1. La2MnReIn10 (space group I4/mmm): PBEsol+DMFT largest lasting moment of a d shell in the paramagnet 3.197 μB, largest instantaneous moment of a d shell 3.386 μB
2. cadmium ferrite (space group #141): PBEsol+DMFT largest lasting moment of a d shell in the paramagnet 4.734 μB, largest instantaneous moment of a d shell 4.758 μB
3. BaRh2F12 (space group #2): PBEsol+DMFT largest lasting moment of a d shell in the paramagnet 1.669 μB, largest instantaneous moment of a d shell 2.032 μB
4. Na3Mn2SbO6 (space group #12): PBEsol+DMFT largest lasting moment of a d shell in the paramagnet 4.855 μB, largest instantaneous moment of a d shell 4.869 μB
5. MgLa2CoC (space group #123), neutral vacant Co site (Va_Co), 30 atoms per supercell: PBEsol+DMFT largest lasting moment of a d shell in the paramagnet 0.240 μB, largest instantaneous moment of a d shell 1.511 μB
6. MgNiH3 (space group #221): PBEsol+DMFT largest lasting moment of a d shell in the paramagnet 0.033 μB, largest instantaneous moment of a d shell 0.891 μB, mass enhancement of the quasiparticles 1.103
7. NbRhSb (space group #216), (110) face, thickness t = 8.7 Å: PBEsol+DMFT largest lasting moment of a d shell in the paramagnet 0.242 μB, largest instantaneous moment of a d shell 1.816 μB
8. ZrFeRhGa (space group #216), (110) face, thickness t = 8.6 Å: PBEsol+DMFT largest lasting moment of a d shell in the paramagnet 1.703 μB, largest instantaneous moment of a d shell 2.286 μB, mass enhancement of the quasiparticles 2.434
9. Cs2CaMnF6 (space group #225), neutral vacant F site (Va_F), 30 atoms per supercell: PBEsol+DMFT largest lasting moment of a d shell in the paramagnet 4.925 μB, largest instantaneous moment of a d shell 4.933 μB
10. Fe3Al (space group Fm-3m), Ag substituting for Al, 12.5% Ag: PBEsol+DMFT largest lasting moment of a d shell in the paramagnet 2.236 μB, largest instantaneous moment of a d shell 2.557 μB
11. CaMg2MnSe4 (space group #69), substitutional As on the Se site (As_Se) (next to 1 Ca, 4 Mg and 1 Mn), on 1 of 16 sublattice sites: PBEsol+DMFT largest lasting moment of a d shell in the paramagnet 4.799 μB, largest instantaneous moment of a d shell 4.819 μB
12. Pb2TiNbO6 (space group #123): PBEsol+DMFT largest lasting moment of a d shell in the paramagnet 0.179 μB, largest instantaneous moment of a d shell 1.463 μB